Computed values

According to DD-PBE0, chlorine substituting for oxygen in amorphous indium gallium zinc oxide (In:Ga:Zn = 1:1:2) (site-averaged, EF at the CBM, relative to ½Cl2 and ½O2) (remark: a learned potential made the glass; not checked against measurements) has a formation energy (charge +1) of 1.88 eV.